DFT results

crystal	symmetry	system	functional	remark	result
Ba3ZrRu2O9	P63/mmc	(10-10) face, slab: large	RPBE	-	adsorption energy of CH3 by RPBE 0.31 eV
GdSbI6	C2	-	r²SCAN+rVV10	-	bulk modulus 12 GPa
Li2Zn2W2O9	P21/c	no spin	r²SCAN	-	calculated band gap 3.4 eV
ZnAlBiTe	R3m	-	r²SCAN+rVV10	no self-trapped carrier was found	hole self-trapping energy 0.00 eV
Ta4NbW4	I4/mmm	(110) face	r²SCAN	-	surface energy 2.9 J/m²
RaCa7Zr12O32	Cm	-	r²SCAN	-	calculated band gap 4.3 eV
AgSbS	Pnma	neutral Ag vacancy, Ag-rich	r²SCAN+rVV10	-	defect formation energy 0.2 eV
BiIn2Te3	Immm	interstitial Br	r²SCAN	sensitive to the k-mesh	binding energy of one added Br atom -0.65 eV
AgHg2AlS4	I-42m	neutral S vacancy, S-rich	HSE	-	defect formation energy 2.1 eV
Zr4Zn2O	C2/m	(20-3) surface	r²SCAN	-	surface energy 1.7 J/m²
HgS2O7	P21/c	-	r²SCAN	-	volume 14 Å³ per atom
K2In2B2P4O16(OH)2	P-1	-	HSE	-	calculated least direct gap 6.34 eV
Mg17Al12	I-43m	-	r²SCAN	-	calculated band gap 0.0 eV
ZnGeTeO6	P-31c	(11-23) face	r²SCAN	may be polar	surface energy 1.1 J/m²
RbPt2S3	R-3m	-	HSE	-	net moment 0.0 μB per atom
Ba3PdAs2	R-3m	-	r²SCAN	-	bulk modulus 33 GPa
ordered Hg0.25Cd0.75S	P-43m	Li_Hg center	the study of a defect (r²SCAN+rVV10, against HSE06's band edges)	-	defect's formation energy in mid-gap, under the growth that favours it 0.36 eV
Ba3Yb4O9	R3	-	r²SCAN	-	calculated band gap 0.5 eV
Rb3CrNb4(PO4)8	P1	-	HSE	the magnetic order is undecided	net moment 0.1 μB per atom
Ba3In2O5Cl2	I4/mmm	(100) face, atoms: as cut, against: CdTe	r²SCAN+rVV10	-	semilocal ionisation energy 4.31 eV; semilocal electron affinity 2.08 eV
cubic spinel ZnGa2O4	-	(100) face	band alignment in G0W0 (on r²SCAN's bands)	-	ionisation energy by G0W0 at the most stable face 8.27 eV; electron affinity by G0W0 3.27 eV
ZrTa11Si24	C2	(10-1) surface	r²SCAN	-	surface energy 2.3 J/m²
ZrMn6GaSi5	P-6m2	-	r²SCAN	-	shear modulus 126 GPa; Young's modulus 301 GPa
Sr2Sn	Pnma	(001) face	r²SCAN	-	surface energy 0.6 J/m²
CaGeF6	Fm-3m	-	r²SCAN+rVV10	-	shear modulus 27 GPa; Young's modulus 73 GPa
Sr17CaCu18P18	P-3m1	(10-11) face	r²SCAN	-	surface energy 1.1 J/m²
TbPdSn	Pnma	-	r²SCAN	-	volume 22 Å³ per atom
ordered InAs0.25P0.75	P-43m	Al_i center	r²SCAN+rVV10, against HSE06's band edges	-	defect's deepest level, from the nearer band edge 0.44 eV
MgCd2ZnTe4	I-4	-	a search for surface states (r²SCAN)	may differ on a face or cut of like energy	calculated reach of empty surface states into the gap 0.00 eV; calculated reach of filled surface states into the gap 0.00 eV; calculated part of the gap that surface states fill 0.00 eV
SnS2	Fd-3m	Sc on Sn's site	r²SCAN, against HSE06's band edges	-	defect's donor level, below the conduction-band bottom 1.24 eV; defect's acceptor level, above the valence-band top 0.83 eV; defect's deepest level, from the nearer band edge 0.83 eV
AgMnBr4	P21/c	-	r²SCAN+rVV10	-	energy of formation -0.8 eV per atom
Bi4CdSe7	P-3m1	-	HSE06+D3	-	volume 26 Å³ per atom